According to r²SCAN, TiTaB3 (titanium tantalum boride) (Cmcm) has a ρλ along the worst axis of 25.2 ×10⁻¹⁶ Ω m². According to r²SCAN, BaTiNb2O8 (barium titanium niobium oxide) (C2/m) has a hole effective mass along the b axis of 1.4 m₀, a hole effective mass at 3 degrees from the crystallographic c direction of 7.7 m₀ and a mh* (3° from a*) of 12 m₀. At the r²SCAN level, TaFe2B2 (tantalum iron boride) (P21/m) shows an E_f of -0.35 eV atom⁻¹. At the r²SCAN level, Ti4N3 (titanium nitride) (C2/m) shows an average volume per atom of 10.7 Å3/atom. At the r²SCAN level, KScHBP2O9 (P-1) shows a ∂Eg/∂p of 55.8 meV/GPa, a calculated ∂Eg/∂(ln V) of -3.02 eV, a calculated volume deformation potential of the minimum direct band gap of -3.10 eV and a bulk modulus of 54.1 GPa. At the r²SCAN level, Zr6Ga2C (zirconium gallium carbide) (P21/c) shows a per-atom electron population of the occupied Zr(4d) states of 2.9, a centroid of the occupied Zr 4d PDOS (EF = 0) of -1.52 eV, a per-atom electron population of the occupied Ga(4s) states of 1.2, a centroid of the occupied Ga 4s PDOS (EF = 0) of -6.53 eV, a per-atom electron population of the occupied Ga(4p) states of 2.6 and a centroid of the occupied Ga 4p PDOS (EF = 0) of -1.83 eV. According to r²SCAN, Ti2Nb4C3S3 (C2/c) has a Ti 3d projected DOS at the Fermi level (states/eV per Ti atom) of 0.55, a Nb 4d projected DOS at the Fermi level (states/eV per Nb atom) of 0.48, a C 2p projected DOS at the Fermi level (states/eV per C atom) of 0.061 and a S 3p projected DOS at the Fermi level (states/eV per S atom) of 0.092. At the r²SCAN level, SmAuAl (Pnma) shows a N(EF) with SOC of 0.59 per eV per atom.